Calculated properties

Ru(acac)2(CO)$_{2}$* → Ru(CH$_{3}$C(O)CHC(CH$_{2}$)O)(acac)(CO)$_{2}$* + H* step on ruthenium (0001) bearing 7.5 adsorbed O atoms per nm², 1.59 nm² cell, acac: acetylacetonate
functional: rev-vdW-DF2
remark: this method missed its lab check on clean surfaces' barriers; any barrier to entering the layer is left out
saddle-point energy with respect to the gaseous reactant: -1.84 eV